Simulation summary

rearranged amorphous HfO<sub>2</sub> with F, recoil ejection of F from the surface, outward normal impulse on an outermost fluorine atom bound to 1 surface hafnium atom, recoil energy 7.929 eV, one trajectory in a 1.19 nm² simulation cell at 0 K
functional: r²SCAN molecular dynamics
remark: the fragment may still share charge with the slab where its flight was stopped; a learned potential made the glass
greatest force pulling the F back: 3.95 eV/Å
rise of the F at the greatest force: 0.45 Å
angle of its flight from the normal (as the F comes clear): 2 degrees
kinetic energy of its lateral motion (as the F comes clear): 0.00 eV
kinetic energy of the slab (as the F comes clear): 0.15 eV
largest displacement in the slab (as the F comes clear): 0.17 Å